{"formula": "orthorhombic TaNb2WS8", "sg": "Pmm2, No. 25", "case": "arsenic substituting for sulfur (next to 1 Nb and 2 Ta), on 1 of 16 sublattice sites", "xc": "GAM", "D(E) averaged from about 0.4 eV below to about 0.4 eV above EF [states/eV per atom]": 0.558}
{"formula": "L12 Fe3Pt", "sg": "Pm-3m", "case": "Hf substituting for Fe, 1 in 24", "xc": "AM05", "remark": "doubtful: the cells may differ in a second way, such as a distortion that only some of them made, so their differences needn't come from the stated change", "D(E) averaged from about 0.4 eV below to about 0.4 eV above EF [states/eV per atom]": 1.055, "spin polarization ratio near the Fermi energy [%]": -52.61, "total spin magnetic moment of the cell [μB]": 64.31, "largest single-site spin moment (m_max) [μB]": 2.932}
{"formula": "trigonal ZrTi3C2", "sg": "P-3m1, No. 164", "case": "neutral zirconium vacancy, 36 atoms per supercell", "xc": "PBEsol", "D(E) averaged from about 0.4 eV below to about 0.4 eV above EF [states/eV per atom]": 0.886}
{"formula": "hexagonal Ta4C2SbAs", "sg": "P-6m2, No. 187", "case": "aluminum substituting for arsenic, on 1 of 4 sublattice sites", "xc": "r2SCAN", "D(E) averaged from about 0.4 eV below to about 0.4 eV above EF [states/eV per atom]": 0.378}
{"formula": "MnSnSb2O8", "sg": "Cmmm", "case": "neutral O vacancy (next to 1 Mn, 1 Sb and 1 Sn), 24-atom cell", "xc": "OFR2", "remark": "not the ground state", "D(E) averaged from about 0.4 eV below to about 0.4 eV above EF [states/eV per atom]": 0.171, "spin polarization ratio near the Fermi energy [%]": 55.12, "total spin magnetic moment of the cell [μB]": 9.464, "largest single-site spin moment (m_max) [μB]": 4.332}
{"formula": "MoSi2-type Au2Al", "case": "germanium substituting for aluminum, on 1 of 16 sublattice sites", "xc": "MS-B86bl", "D(E) averaged from about 0.4 eV below to about 0.4 eV above EF [states/eV per atom]": 0.242}
{"formula": "trigonal TiMo3S2Te6", "sg": "P3m1, No. 156", "xc": "OFR2", "D(E) averaged from about 0.4 eV below to about 0.4 eV above EF [states/eV per atom]": 0.288}
{"formula": "ScPt2Zn", "sg": "I4/mmm", "case": "neutral Sc vacancy, 32-atom cell", "xc": "HSE06", "D(E) averaged from about 0.4 eV below to about 0.4 eV above EF [states/eV per atom]": 0.238}
{"formula": "tetragonal TiRh2Ni", "sg": "P4/mmm, No. 123", "case": "copper substituting for nickel, on 1 of 8 sublattice sites", "xc": "r²SCAN+rVV10", "D(E) averaged from about 0.4 eV below to about 0.4 eV above EF [states/eV per atom]": 0.828}
{"formula": "monoclinic IrSn4", "sg": "C2/m, No. 12", "xc": "vdW-DF-cx", "D(E) averaged from about 0.4 eV below to about 0.4 eV above EF [states/eV per atom]": 0.371}
{"formula": "tetragonal Fe3O4", "sg": "I41/amd, No. 141", "case": "osmium substituting for iron (6-fold site), on 1 of 12 sublattice sites", "xc": "LDA", "D(E) averaged from about 0.4 eV below to about 0.4 eV above EF [states/eV per atom]": 1.176, "spin polarization ratio near the Fermi energy [%]": -34.37, "total spin magnetic moment of the cell [μB]": 36.75, "largest single-site spin moment (m_max) [μB]": 3.398}
{"formula": "orthorhombic Y5Ni2As", "sg": "Fmmm, No. 69", "case": "neutral arsenic vacancy, 32 atoms per supercell", "xc": "HSEsol", "D(E) averaged from about 0.4 eV below to about 0.4 eV above EF [states/eV per atom]": 0.665}
{"formula": "rhombohedral BaCu2In", "sg": "R-3m, No. 166", "case": "tin substituting for indium, on 1 of 8 sublattice sites", "xc": "PBEsol", "D(E) averaged from about 0.4 eV below to about 0.4 eV above EF [states/eV per atom]": 0.526}
{"formula": "Rh7Pt", "sg": "Fm-3m", "case": "Cu substituting for Pt, 1 in 4", "xc": "r2SCAN", "D(E) averaged from about 0.4 eV below to about 0.4 eV above EF [states/eV per atom]": 1.354}
{"formula": "YZrCo2", "sg": "P4/mmm", "case": "Ca substituting for Y, 1 in 8", "xc": "HSE06", "D(E) averaged from about 0.4 eV below to about 0.4 eV above EF [states/eV per atom]": 0.478, "spin polarization ratio near the Fermi energy [%]": 12.54, "total spin magnetic moment of the cell [μB]": 10.6, "largest single-site spin moment (m_max) [μB]": 1.650}
{"formula": "CuAl2-type FeGe2", "case": "antimony substituting for germanium, on 1 of 16 sublattice sites", "xc": "HSE06", "D(E) averaged from about 0.4 eV below to about 0.4 eV above EF [states/eV per atom]": 0.243, "spin polarization ratio near the Fermi energy [%]": 31.88, "total spin magnetic moment of the cell [μB]": 17.35, "largest single-site spin moment (m_max) [μB]": 2.633}